Computed values

The reaction O-H* + HfCp(OMe)3 → O-Hf(C5H5)(OMe)2* + MeOH (HfCp(OMe)3 = (cyclopentadienyl)trimethoxohafnium) at a full inhibitor layer of (dimethylamino)trimethylsilane (bound by SiMe3(NMe2) + H* → SiC3H9* + C2H7N; 2.5 per nm²) on amorphous HfO2 with 6.7 OH per nm² (1.19 nm² cell, gas at 10 Pa) was studied in transition-state theory on r²SCAN+rVV10 (remark: not checked against measurements; one patch of a glass that a learned potential made; with estimated vibrations), where its Arrhenius activation energy at 250 °C, relative to the adsorbed state equals 0.98 eV, its log10 of the first-order pre-exponential factor for reaction of the adsorbed species in s⁻¹ at 250 °C equals 7.2, its log k (base 10, k in s⁻¹) for the surface reaction from the adsorbed state at 250 °C equals -2.3, its log10 k_r (reverse reaction, k_r in s⁻¹) at 250 °C equals 10.5 and its log10 γ (γ = reaction probability per collision) at 250 °C equals -13.1.
Mo(CO)6 adsorbed on a full inhibitor layer of isopropanol (bound by iPrOH → C3H7O* + ½ H2; 5.0 per nm²) on bare TiN(100) surface (1.78 nm² cell) was studied in optB88-vdW//r²SCAN+rVV10 (remark: not checked against measurements; its electronic state is in doubt), where its molecular adsorption energy (negative if bound) equals -0.53 eV.
Within transition-state theory on ωB97M-V//r²SCAN+rVV10, the reaction CoCp(CO)2 → Co(C5H5)(CO)* + CO (CoCp(CO)2 = dicarbonyl(cyclopentadienyl)cobalt) at a full inhibitor layer of bis(dimethylamino)dimethylsilane (bound by SiMe2(NMe2)2 + H* → SiC4H12N* + C2H7N; 2.1 per nm²), less one molecule per cell, on amorphous SiO₂ surface bearing 4.1 OH groups per nm² (1.45 nm² cell, gas at 10 Pa) (remark: not checked against measurements; one patch of a glass that a learned potential made; the reference layer relaxed to a lower form; the slab has a lower form; with estimated vibrations) is found to have a log10(net TOF / s⁻¹) at 150 °C, without competing reactions of -12.4, a log10(net TOF / s⁻¹) at 250 °C, without competing reactions of -10.1 and a log10(net TOF / s⁻¹) at 350 °C, without competing reactions of -8.5.
Within transition-state theory on r²SCAN+rVV10, MoO2Cl2 adsorbed on a full inhibitor layer of (dimethylamino)trimethylsilane (bound by SiMe3(NMe2) → SiC3H9* + C2H6N*; 1.2 per nm²) on W(110)-(2×1)-O (0.5 ML, threefold hollow sites) (1.70 nm² cell, gas at 10 Pa) (remark: not checked against measurements; with estimated vibrations) is found to have a log10 of the equilibrium fractional coverage of the molecular (non-dissociated) precursor state at 400 °C, ignoring its reactions of 0.0.
The reaction Ru(cymene)(chd) → C16H21Ru* + H* (by C-H scission; Ru(cymene)(chd) = (1,3-cyclohexadiene)(p-cymene)ruthenium) at a full inhibitor layer of bis(dimethylamino)dimethylsilane (bound by SiMe2(NMe2)2 → SiC6H17N2* + ½ H2; 1.9 per nm²), less one molecule per cell, on bare Ru(0001) slab (1.57 nm² cell, gas at 10 Pa) was studied in transition-state theory on optB88-vdW//r²SCAN+rVV10 (remark: not checked against measurements; from a constrained structure, not a true saddle; the top may be a constrained point on the way into the layer; with estimated vibrations), where its Arrhenius activation energy at 250 °C, relative to the adsorbed state equals 1.07 eV, its log k (base 10, k in s⁻¹) for the surface reaction from the adsorbed state at 250 °C equals 2.0 and its log10 γ (γ = reaction probability per collision) at 250 °C equals -2.8.